{"compound": "TaNbAs4", "space_group": "P2/m", "system": "1 + 1 superlattice", "method": "MACE-MPA-0 (machine-learned potential)", "K_0 [GPa]": 143}
{"compound": "monoclinic Ti4CrWAl2Ga2", "space_group": "P2/m", "system": "2 + 2 superlattice", "method": "PET-OMat-S (machine-learned potential)", "K_0 [GPa]": 121}
{"compound": "trigonal Na2SrSeS", "space_group": "P-3m1", "system": "2 + 2 superlattice", "method": "PET-OMat-S (machine-learned potential)", "K_0 [GPa]": 33}
{"compound": "TaNbGa", "space_group": "I4mm", "method": "PET-OMat-S (machine-learned potential)", "K_0 [GPa]": 163}
{"compound": "Y2SnGe", "space_group": "Amm2", "system": "1 + 1 superlattice", "method": "PET-MAD-S 1.6 (machine-learned potential)", "K_0 [GPa]": 66}
{"compound": "orthorhombic VMoNi4", "space_group": "Pmmm", "system": "1 + 1 superlattice", "method": "r2SCAN meta-GGA", "K_0 [GPa]": 244}
{"compound": "orthorhombic Co4NiPt", "space_group": "Pmn21", "system": "2 + 2 superlattice", "method": "EAM (force field)", "K_0 [GPa]": 185}
{"compound": "monoclinic Ba2CaIn2Sb4", "space_group": "C2/m", "method": "MACE-MPA-0 (machine-learned potential)", "K_0 [GPa]": 28}
{"compound": "orthorhombic La2Ir2Zn", "space_group": "Immm", "method": "SevenNet-0 (machine-learned potential)", "K_0 [GPa]": 97}
{"compound": "tetragonal TaPdPtNi", "space_group": "P4/nmm", "system": "1 + 1 superlattice", "method": "SevenNet-0 (machine-learned potential)", "K_0 [GPa]": 206}
{"compound": "RhAuCd2In2", "space_group": "P4mm", "system": "1 + 1 superlattice", "method": "PET-MAD-S 1.6 (machine-learned potential)", "K_0 [GPa]": 76}
{"compound": "Heusler TaCo2Al", "method": "PET-OMat-S (machine-learned potential)", "K_0 [GPa]": 197}
{"compound": "tetragonal ordered MnAl0.5In0.25Ga0.25", "space_group": "P4/mmm", "system": "1 + 1 superlattice", "method": "r2SCAN meta-GGA", "remark": "doubtful", "K_0 [GPa]": 50}
{"compound": "cubic perovskite CaNbO3", "method": "MACE-MPA-0 (machine-learned potential)", "K_0 [GPa]": 191}
{"compound": "monoclinic Ba2AgIrS4", "space_group": "C2/m", "system": "1 + 1 superlattice", "method": "DFT (PBEsol)", "K_0 [GPa]": 46}
{"compound": "Hg2OTe", "space_group": "I-42d", "method": "SevenNet-l3i5 (machine-learned potential)", "remark": "doubtful: it relaxed to a cell whose proportions differ from the given one's by over 8%", "K_0 [GPa]": 61}